Compound; Symmetry; Case; Functional; Volume [Å³ per atom]
Hg5Se3Te2; Imm2; -; Stillinger-Weber (force field); 30
TiIrZnAl; F-43m; -2% uniaxial strain along [111]; r2SCAN; 14